Computed values

* gaseous RuCl(OH), name: chloro(hydroxo)ruthenium: binary-encounter-Bethe (BEB) theory on Hartree-Fock orbitals with an ωB97M-V threshold (remark: not checked against measurements; Hartree-Fock's electronic state may differ from DFT's) electron-impact ionisation rate coefficient for Maxwellian electrons at kT = 2 eV 1.8e-16 m³/s, electron-impact ionisation rate coefficient for Maxwellian electrons at kT = 3 eV 1.6e-15 m³/s, electron-impact ionisation rate coefficient for Maxwellian electrons at kT = 5 eV 1.2e-14 m³/s, electron-impact ionisation rate coefficient for Maxwellian electrons at kT = 10 eV 6.3e-14 m³/s
* perovskite SrTiO3 supercell of 4 formula units with 1 Ti replaced by Sc and another 1 by Nb, lowest arrangement found, stress-free, space group P1, pseudocubic axes a ≤ b ≤ c: PBEsol on r2SCAN+rVV10 geometries (remark: not checked against measurements) average scandium Born charge along a 4.96 e, ⟨Z*bb⟩ of Sc 4.95 e, average c-axis Born charge of scandium 5.23 e, average niobium Born charge along a 7.10 e, ⟨Z*bb⟩ of Nb 7.09 e, average c-axis Born charge of niobium 8.00 e
* amorphous In-Zn oxide (In:Zn = 1:1), In atom (bonded to 5 O; to 6 O without the defect; 2.29 Å from the defect) at an O vacancy holding two H (charge +2; as one H on metal and a hydroxyl; the missing O was bonded to 2 In and 1 Zn; nearest metals Zn at 1.9 Å, In at 2.0 Å, In at 2.3 Å, In at 3.2 Å and In at 3.4 Å): HSE06 on r2SCAN geometries (remark: such values missed their lab check, which had only other elements; a learned potential made the glass; the sign means little, as η is near 1) ¹¹⁵In quadrupolar coupling constant C_Q -294 MHz
* gas-phase ion-pair formation e⁻ + Ti(MeCp)F3 → Ti(MeCp)F2⁺ + F⁻ + e⁻: B2GP-PLYP-D3(BJ)//ωB97X-D3(BJ) (remark: not checked against measurements) 0 K thermochemical threshold energy 9.52 eV
* cubic titanium(IV) carbide (TiC) (Fm-3m), glide on (111) with slip vector 1/6[-1-12]: r2SCAN magnitude of the slip displacement vector 1.767 Å
* Cu(111) (one adatom), added Cu atom (originally bonded to 3 Cu) carrying 2 CH3COO, 1.37 nm² cell: r2SCAN+rVV10 Bader atomic charge of Cu 0.53 e, sum of the Bader charges of the ligands -1.37 e, outward relaxation of the Cu atom 0.01 Å, d_min(Cu–surface) 2.39 Å, number of bonds still linking the Cu atom to the surface 3
* monoclinic hafnium(IV) oxide (P2_1/c), interstitial Ru: DD-RSH-CAM nearest-neighbor Ru-O distance (charge state -2) 2.01 Å
* wurtzite gallium mononitride, interstitial Fe, charge +2, spin 2, about Cs symmetry, nucleus: Ga with 4 N at 1.84 to 2.20 Å and 1 Fe at 2.31 Å, 2.31 Å from the atom with the most spin: HSE06 (remark: the isotropic part lacks core polarization) ⁶⁹Ga A-tensor eigenvalue of least magnitude -26.1 MHz, middle principal value of A(⁶⁹Ga) by magnitude -27.1 MHz, largest-magnitude principal value of the ⁶⁹Ga hyperfine tensor -28.0 MHz